Computed values

near-interface oxygen vacancy in a-HfO2/a-InGaZn4O7, 2.7 Å into the amorphous InGaZn4O7 from interface 1, total charge +2, reaction: H in the O vacancy + H on a nearby anion → the vacancy + H2; r²SCAN + transition-state theory with a kT/h prefactor (remark: one path at one site in one model; not checked against measurements); order of magnitude, log10(k/s⁻¹), of the forward rate with zero-point vibrational energy correction at 125 °C 6.7; order of magnitude, log10(k/s⁻¹), of the forward rate with zero-point vibrational energy correction at 400 °C 9.5; log10 of the ZPE-corrected reverse rate constant in s⁻¹ at 125 °C 10.9; log10 of the ZPE-corrected reverse rate constant in s⁻¹ at 400 °C 12.0
near-interface oxygen vacancy in a-Al2O3/a-InGa3Zn2O8, 1.7 Å into the amorphous InGa3Zn2O8 from interface 2, total charge +1, reaction: H in the O vacancy → the vacancy + H on a nearby anion; HSE06 + transition-state theory with a kT/h prefactor (remark: one path at one site in one model; an end point may not be fully relaxed; not checked against measurements); order of magnitude, log10(k/s⁻¹), of the forward rate with zero-point vibrational energy correction at 125 °C -8.4; order of magnitude, log10(k/s⁻¹), of the forward rate with zero-point vibrational energy correction at 400 °C 0.5
threefold-coordinated Si atom bonded to two Si and one O, close to the interface of HfO2/SiO2 on Si(001), 0.6 Å into the Si from interface 1, the upper (001) face of Si against SiO2, total charge 0, reaction: Si• + H2 → Si-H + H; r²SCAN + transition-state theory with a kT/h prefactor (remark: one path at one site in one model; the released atom ends up bonded, not free; the same calculation in HSE06 missed its lab check); order of magnitude, log10(k/s⁻¹), of the forward rate with zero-point vibrational energy correction at 125 °C -0.2; order of magnitude, log10(k/s⁻¹), of the forward rate with zero-point vibrational energy correction at 400 °C 5.4; log10 of the ZPE-corrected reverse rate constant in s⁻¹ at 125 °C 5.9; log10 of the ZPE-corrected reverse rate constant in s⁻¹ at 400 °C 9.0
regular silicon-silicon bond near the interface of Si4O5N2 on Si(001), 1.0 Å into the Si from interface 1, total charge 0, reaction: Si-Si + H2 → Si-H + H-Si; r²SCAN + transition-state theory with a kT/h prefactor (remark: one path at one site in one model; not checked against measurements); order of magnitude, log10(k/s⁻¹), of the forward rate with zero-point vibrational energy correction at 125 °C -14.0; order of magnitude, log10(k/s⁻¹), of the forward rate with zero-point vibrational energy correction at 400 °C -2.8; log10 of the ZPE-corrected reverse rate constant in s⁻¹ at 125 °C -6.9; log10 of the ZPE-corrected reverse rate constant in s⁻¹ at 400 °C 1.4
threefold-coordinated Si with back bonds to one Ge, one O and one Si near the interface of HfO2/SiO2 on Si-strained Si0.5Ge0.5(001), 0.4 Å into the Si0.5Ge0.5 from interface 4, the lower (001) face of Si0.5Ge0.5 against SiO2, total charge +1, reaction: Si-H + H in a bond of the channel → bare Si + H2; r²SCAN + transition-state theory with a kT/h prefactor (remark: one path at one site in one model; the same calculation in HSE06 missed its lab check); order of magnitude, log10(k/s⁻¹), of the forward rate with zero-point vibrational energy correction at 125 °C -1.1; order of magnitude, log10(k/s⁻¹), of the forward rate with zero-point vibrational energy correction at 400 °C 4.9; log10 of the ZPE-corrected reverse rate constant in s⁻¹ at 125 °C 1.9; log10 of the ZPE-corrected reverse rate constant in s⁻¹ at 400 °C 6.6
regular indium-oxygen bond near the interface of amorphous Al2O3 on amorphous InGaZnO4, 2.0 Å into the amorphous InGaZnO4 from interface 1, total charge 0, reaction: In-O + NH3 → In-NH2 + H-O; HSE06 + transition-state theory with a kT/h prefactor (remark: one path at one site in one model; the bonds that change differ from those named; an end point may not be fully relaxed; more than one step, with one saddle converged; not checked against measurements); order of magnitude, log10(k/s⁻¹), of the forward rate with zero-point vibrational energy correction at 125 °C 3.4; order of magnitude, log10(k/s⁻¹), of the forward rate with zero-point vibrational energy correction at 400 °C 7.5
regular gallium-oxygen bond near the interface of amorphous HfO2 on amorphous InGa3Zn2O8, 2.2 Å into the amorphous InGa3Zn2O8 from interface 1, total charge 0, reaction: Ga-O + H2 → Ga-H + H-O; HISS + transition-state theory with a kT/h prefactor (remark: one path at one site in one model; the bonds that change differ from those named; not checked against measurements); order of magnitude, log10(k/s⁻¹), of the forward rate with zero-point vibrational energy correction at 125 °C -4.2; order of magnitude, log10(k/s⁻¹), of the forward rate with zero-point vibrational energy correction at 400 °C 3.0; log10 of the ZPE-corrected reverse rate constant in s⁻¹ at 125 °C -5.2; log10 of the ZPE-corrected reverse rate constant in s⁻¹ at 400 °C 2.4
a regular Al-O bond near the interface of amorphous Al2O3 on amorphous In3GaZn2O8, 2.8 Å into the amorphous Al2O3 from interface 2, total charge 0, reaction: Al-O + H2 → Al-H + H-O; r²SCAN+rVV10 + transition-state theory with a kT/h prefactor (remark: one path at one site in one model; not checked against measurements); order of magnitude, log10(k/s⁻¹), of the forward rate with zero-point vibrational energy correction at 125 °C 4.7; order of magnitude, log10(k/s⁻¹), of the forward rate with zero-point vibrational energy correction at 400 °C 8.3
an O vacancy near the interface of amorphous Al2O3 on amorphous InGaZn4O7, 0.4 Å into the amorphous Al2O3 from interface 2, total charge +1, reaction: H in the O vacancy → the vacancy + H on a nearby anion; HISS + transition-state theory with a kT/h prefactor (remark: one path at one site in one model; not checked against measurements); order of magnitude, log10(k/s⁻¹), of the forward rate with zero-point vibrational energy correction at 125 °C -4.1; order of magnitude, log10(k/s⁻¹), of the forward rate with zero-point vibrational energy correction at 400 °C 3.1; log10 of the ZPE-corrected reverse rate constant in s⁻¹ at 125 °C 5.0; log10 of the ZPE-corrected reverse rate constant in s⁻¹ at 400 °C 8.5
silicon dangling bond back-bonded to three silicon atoms near the interface of HfO2 with Si(001), 0.7 Å into the Si from interface 2, the lower (001) face of Si against HfO2, total charge 0, reaction: Si-H → bare Si + H in a nearby bond; RPBE + transition-state theory with a kT/h prefactor (remark: one path at one site in one model; the same calculation in HSE06 missed its lab check); order of magnitude, log10(k/s⁻¹), of the forward rate with zero-point vibrational energy correction at 125 °C -7.8; order of magnitude, log10(k/s⁻¹), of the forward rate with zero-point vibrational energy correction at 400 °C 0.9
Si(001)/SiO2 interface, Si dangling bond (backed by three Si, a model of the Pb1 centre) near the interface, 0.6 Å into the Si from interface 2, total charge 0, reaction: Si-H + H2O → Si-OH + H2; r²SCAN+rVV10 + transition-state theory with a kT/h prefactor (remark: one path at one site in one model; not checked against measurements); order of magnitude, log10(k/s⁻¹), of the forward rate with zero-point vibrational energy correction at 125 °C -3.8; order of magnitude, log10(k/s⁻¹), of the forward rate with zero-point vibrational energy correction at 400 °C 3.3
carbon dangling bond back-bonded to three silicon atoms near the interface of SiO2 on the polar basal faces of 4H-SiC (model #2), 0.8 Å into the 4H-SiC from interface 2, the C face, (000-1), of 4H-SiC against SiO2, total charge 0, reaction: C• + H2 → C-H + H; RPBE + transition-state theory with a kT/h prefactor (remark: one path at one site in one model; the same calculation in HSE06 missed its lab check); order of magnitude, log10(k/s⁻¹), of the forward rate with zero-point vibrational energy correction at 125 °C 0.7; order of magnitude, log10(k/s⁻¹), of the forward rate with zero-point vibrational energy correction at 400 °C 5.9; log10 of the ZPE-corrected reverse rate constant in s⁻¹ at 125 °C 3.5; log10 of the ZPE-corrected reverse rate constant in s⁻¹ at 400 °C 7.6
near-interface oxygen vacancy in a-HfO2/a-Al2O3, 0.1 Å into the amorphous Al2O3 from interface 1, total charge 0, reaction: the O vacancy + H2 → 2 H on its cations; r²SCAN + transition-state theory with a kT/h prefactor (remark: one path at one site in one model; more than one step, with one saddle converged; a lower spin state wasn't relaxed; not checked against measurements); order of magnitude, log10(k/s⁻¹), of the forward rate with zero-point vibrational energy correction at 125 °C 1.2; order of magnitude, log10(k/s⁻¹), of the forward rate with zero-point vibrational energy correction at 400 °C 6.2; log10 of the ZPE-corrected reverse rate constant in s⁻¹ at 125 °C -13.5; log10 of the ZPE-corrected reverse rate constant in s⁻¹ at 400 °C -2.5
As dangling bond with mixed Al/Ga/In back bonds (one of each) near the As-terminated In0.5Ga0.5As(001)/Al2O3 interface, 1.0 Å into the In0.5Ga0.5As from interface 2, the lower As-terminated (001) face of In0.5Ga0.5As against Al2O3, total charge 0, reaction: As• + NH3 → As-NH2 + H; HISS + transition-state theory with a kT/h prefactor (remark: one path at one site in one model; the dangling bond's spin starts on another atom; the bonds that change differ from those named; the released atom ends up bonded, not free; not checked against measurements); order of magnitude, log10(k/s⁻¹), of the forward rate with zero-point vibrational energy correction at 125 °C 1.0; order of magnitude, log10(k/s⁻¹), of the forward rate with zero-point vibrational energy correction at 400 °C 6.1; log10 of the ZPE-corrected reverse rate constant in s⁻¹ at 125 °C -5.5; log10 of the ZPE-corrected reverse rate constant in s⁻¹ at 400 °C 2.2
regular O site near the interface between amorphous InGaZnO4 and amorphous SiO2 on top of it, 3.3 Å into the amorphous InGaZnO4 from interface 1, total charge +1, reaction: O-H → H on another O, sought towards the channel's middle; r²SCAN + transition-state theory with a kT/h prefactor (remark: one path at one site in one model; not checked against measurements); order of magnitude, log10(k/s⁻¹), of the forward rate with zero-point vibrational energy correction at 125 °C 9.5; order of magnitude, log10(k/s⁻¹), of the forward rate with zero-point vibrational energy correction at 400 °C 11.1
regular germanium-germanium bond near the interface of GeO2 on Ge(001), 1.1 Å into the Ge from interface 1, total charge 0, reaction: Ge-Ge + HF → Ge-F + H-Ge; HSE06 + transition-state theory with a kT/h prefactor (remark: one path at one site in one model; not checked against measurements); order of magnitude, log10(k/s⁻¹), of the forward rate with zero-point vibrational energy correction at 125 °C -18.9; order of magnitude, log10(k/s⁻¹), of the forward rate with zero-point vibrational energy correction at 400 °C -5.7; log10 of the ZPE-corrected reverse rate constant in s⁻¹ at 125 °C -2.3; log10 of the ZPE-corrected reverse rate constant in s⁻¹ at 400 °C 4.2
vacant N site near the junction of Si3N4 with the (001) surface of Si, 0.1 Å into the Si from interface 1, total charge +1, reaction: among the atoms of the N vacancy + H2, a step that breaks H-H and forms Si-H and Si-H; HSE06 + transition-state theory with a kT/h prefactor (remark: one path at one site in one model; a more direct path may be much lower; not checked against measurements); order of magnitude, log10(k/s⁻¹), of the forward rate with zero-point vibrational energy correction at 125 °C 9.2; order of magnitude, log10(k/s⁻¹), of the forward rate with zero-point vibrational energy correction at 400 °C 10.9; log10 of the ZPE-corrected reverse rate constant in s⁻¹ at 125 °C -15.2; log10 of the ZPE-corrected reverse rate constant in s⁻¹ at 400 °C -3.5
Si dangling bond with back-bonds to two Si and one Ge near the interface between the HfO2/SiO2 bilayer and Si0.75Ge0.25(001) pseudomorphic to Si, 0.4 Å into the Si0.75Ge0.25 from interface 1, the upper (001) face of Si0.75Ge0.25 against SiO2, total charge 0, reaction: Si-H → bare Si + H in a nearby bond; RPBE + transition-state theory with a kT/h prefactor (remark: one path at one site in one model; the same calculation in HSE06 missed its lab check); order of magnitude, log10(k/s⁻¹), of the forward rate with zero-point vibrational energy correction at 125 °C -15.2; order of magnitude, log10(k/s⁻¹), of the forward rate with zero-point vibrational energy correction at 400 °C -3.5
near-interface oxygen vacancy in a-HfO2/a-InGaZnO4, 0.1 Å into the amorphous InGaZnO4 from interface 2, total charge +1, reaction: H in the O vacancy → the vacancy + H on a nearby anion; HSE06 + transition-state theory with a kT/h prefactor (remark: one path at one site in one model; not checked against measurements); order of magnitude, log10(k/s⁻¹), of the forward rate with zero-point vibrational energy correction at 125 °C -2.7; order of magnitude, log10(k/s⁻¹), of the forward rate with zero-point vibrational energy correction at 400 °C 3.9
O vacancy near the SiO2/strained-Si0.75Ge0.25(001) interface, strain set by Si, 0.9 Å into the Si0.75Ge0.25 from interface 1, total charge 0, reaction: Si-Si + H2 → Si-H + H-Si; r²SCAN+rVV10 + transition-state theory with a kT/h prefactor (remark: one path at one site in one model; the reactants have a lower arrangement; not checked against measurements); order of magnitude, log10(k/s⁻¹), of the forward rate with zero-point vibrational energy correction at 125 °C -4.8; order of magnitude, log10(k/s⁻¹), of the forward rate with zero-point vibrational energy correction at 400 °C 2.7
a Si dangling bond (backed by two Si and one O) near the interface of Hf0.5Zr0.5O2/SiO2 on Si(001), 0.5 Å into the Si from interface 4, the lower (001) face of Si against SiO2, total charge 0, reaction: Si• + H2 → Si-H + H; r²SCAN + transition-state theory with a kT/h prefactor (remark: one path at one site in one model; the released atom ends up bonded, not free; the same calculation in HSE06 missed its lab check); order of magnitude, log10(k/s⁻¹), of the forward rate with zero-point vibrational energy correction at 125 °C 1.1; order of magnitude, log10(k/s⁻¹), of the forward rate with zero-point vibrational energy correction at 400 °C 6.1; log10 of the ZPE-corrected reverse rate constant in s⁻¹ at 125 °C -2.8; log10 of the ZPE-corrected reverse rate constant in s⁻¹ at 400 °C 3.9
threefold-coordinated Ga atom with one dangling bond and three N neighbours, near the interface between SiO2 and the polar faces of Al0.25Ga0.75N, 0.6 Å into the Al0.25Ga0.75N from interface 1, the metal face, (0001), of Al0.25Ga0.75N against SiO2, total charge 0, reaction: Ga• + H2 → Ga-H + H; LC-ωPBE + transition-state theory with a kT/h prefactor (remark: one path at one site in one model; the H2 is bound to the site; the released atom ends up bonded, not free; not checked against measurements); order of magnitude, log10(k/s⁻¹), of the forward rate with zero-point vibrational energy correction at 125 °C 2.1; order of magnitude, log10(k/s⁻¹), of the forward rate with zero-point vibrational energy correction at 400 °C 6.8; log10 of the ZPE-corrected reverse rate constant in s⁻¹ at 125 °C 2.9; log10 of the ZPE-corrected reverse rate constant in s⁻¹ at 400 °C 7.2
threefold-coordinated Si atom with one dangling bond and three N neighbours, near the interface between Si3N4 and the polar faces of Al0.25Ga0.75N, 1.0 Å into the amorphous Si3N4 from interface 2, the N face, (000-1), of Al0.25Ga0.75N against Si3N4, total charge +1, reaction: Si-H + H on an anion → bare Si + H2; HSE06 + transition-state theory with a kT/h prefactor (remark: one path at one site in one model; the bonds that change differ from those named; not checked against measurements); order of magnitude, log10(k/s⁻¹), of the forward rate with zero-point vibrational energy correction at 125 °C -9.1; order of magnitude, log10(k/s⁻¹), of the forward rate with zero-point vibrational energy correction at 400 °C 0.1
silicon dangling bond back-bonded to three silicon atoms near the interface of Al2O3 with Si(001), 0.9 Å into the Si from interface 1, the upper (001) face of Si against Al2O3, total charge 0, reaction: Si• + H2 → Si-H + H; RPBE + transition-state theory with a kT/h prefactor (remark: one path at one site in one model; the bonds that change differ from those named; the released atom ends up bonded, not free; the same calculation in HSE06 missed its lab check); order of magnitude, log10(k/s⁻¹), of the forward rate with zero-point vibrational energy correction at 125 °C 2.7; order of magnitude, log10(k/s⁻¹), of the forward rate with zero-point vibrational energy correction at 400 °C 7.1; log10 of the ZPE-corrected reverse rate constant in s⁻¹ at 125 °C -1.7; log10 of the ZPE-corrected reverse rate constant in s⁻¹ at 400 °C 4.5
an O vacancy near the interface of amorphous ZrO2 on amorphous Al2O3, 5.4 Å into the amorphous ZrO2 from interface 1, total charge +1, reaction: H in the O vacancy → the vacancy + H on a nearby anion; HISS + transition-state theory with a kT/h prefactor (remark: one path at one site in one model; not checked against measurements); order of magnitude, log10(k/s⁻¹), of the forward rate with zero-point vibrational energy correction at 125 °C -16.1; order of magnitude, log10(k/s⁻¹), of the forward rate with zero-point vibrational energy correction at 400 °C -4.0
regular O site near the interface between amorphous In2O3 and amorphous HfO2 on top of it, 1.6 Å into the amorphous In2O3 from interface 2, total charge +1, reaction: O-H → H on another O, sought towards the channel's middle; HISS + transition-state theory with a kT/h prefactor (remark: one path at one site in one model; the reactants have a lower arrangement; not checked against measurements); order of magnitude, log10(k/s⁻¹), of the forward rate with zero-point vibrational energy correction at 125 °C 8.2; order of magnitude, log10(k/s⁻¹), of the forward rate with zero-point vibrational energy correction at 400 °C 10.3
Si dangling bond (backed by two N and one O) near the interface of SiO2 on Si3N4, 0.7 Å into the amorphous Si3N4 from interface 2, total charge 0, reaction: Si-H → bare Si + H on a nearby anion; HISS + transition-state theory with a kT/h prefactor (remark: one path at one site in one model; more than one step, with one saddle converged; not checked against measurements); order of magnitude, log10(k/s⁻¹), of the forward rate with zero-point vibrational energy correction at 125 °C -21.1; order of magnitude, log10(k/s⁻¹), of the forward rate with zero-point vibrational energy correction at 400 °C -6.9; log10 of the ZPE-corrected reverse rate constant in s⁻¹ at 125 °C -10.1; log10 of the ZPE-corrected reverse rate constant in s⁻¹ at 400 °C -0.5
Si2=N• dangling bond near the Si3N4/polar GaN interfaces, 5.2 Å into the amorphous Si3N4 from interface 1, the Ga face, (0001), of GaN against Si3N4, total charge 0, reaction: N• + H2 → N-H + H; r²SCAN + transition-state theory with a kT/h prefactor (remark: one path at one site in one model; not checked against measurements); order of magnitude, log10(k/s⁻¹), of the forward rate with zero-point vibrational energy correction at 125 °C 6.7; order of magnitude, log10(k/s⁻¹), of the forward rate with zero-point vibrational energy correction at 400 °C 9.5; log10 of the ZPE-corrected reverse rate constant in s⁻¹ at 125 °C 5.0; log10 of the ZPE-corrected reverse rate constant in s⁻¹ at 400 °C 8.5
Ga3≡N• dangling bond near the SiO2/polar GaN interfaces, 1.0 Å into the GaN from interface 2, the N face, (000-1), of GaN against SiO2, total charge 0, reaction: among the atoms of N-H + H′2, a step that breaks H-H and forms N-H and Si-H; HISS + transition-state theory with a kT/h prefactor (remark: one path at one site in one model; a more direct path may be much lower; not checked against measurements); order of magnitude, log10(k/s⁻¹), of the forward rate with zero-point vibrational energy correction at 125 °C 2.0; order of magnitude, log10(k/s⁻¹), of the forward rate with zero-point vibrational energy correction at 400 °C 6.7; log10 of the ZPE-corrected reverse rate constant in s⁻¹ at 125 °C 3.2; log10 of the ZPE-corrected reverse rate constant in s⁻¹ at 400 °C 7.4
Si dangling bond back-bonded to three O atoms near the interface of SiO2 on Si0.5Ge0.5(001) strained to Si, 3.6 Å into the amorphous SiO2 from interface 2, total charge 0, reaction: Si• + H2 → Si-H + H; r²SCAN + transition-state theory with a kT/h prefactor (remark: one path at one site in one model; the same calculation in HSE06 missed its lab check); order of magnitude, log10(k/s⁻¹), of the forward rate with zero-point vibrational energy correction at 125 °C 8.6; order of magnitude, log10(k/s⁻¹), of the forward rate with zero-point vibrational energy correction at 400 °C 10.6
regular hafnium-oxygen bond near the interface of amorphous HfO2 on amorphous In3GaZn2O8, 0.8 Å into the amorphous HfO2 from interface 1, total charge 0, reaction: Hf-O + H2 → Hf-H + H-O; r²SCAN+rVV10 + transition-state theory with a kT/h prefactor (remark: one path at one site in one model; not checked against measurements); order of magnitude, log10(k/s⁻¹), of the forward rate with zero-point vibrational energy correction at 125 °C 6.9; order of magnitude, log10(k/s⁻¹), of the forward rate with zero-point vibrational energy correction at 400 °C 9.6; log10 of the ZPE-corrected reverse rate constant in s⁻¹ at 125 °C 8.8; log10 of the ZPE-corrected reverse rate constant in s⁻¹ at 400 °C 10.7
V_O near the a-Al2O3/bixbyite-In2O3(001) interface, 1.1 Å into the amorphous Al2O3 from interface 2, total charge +1, reaction: H in the O vacancy → the vacancy + H on a nearby anion; r²SCAN + transition-state theory with a kT/h prefactor (remark: one path at one site in one model; an end point may not be fully relaxed; more than one step, with one saddle converged; not checked against measurements); order of magnitude, log10(k/s⁻¹), of the forward rate with zero-point vibrational energy correction at 125 °C -10.4; order of magnitude, log10(k/s⁻¹), of the forward rate with zero-point vibrational energy correction at 400 °C -0.6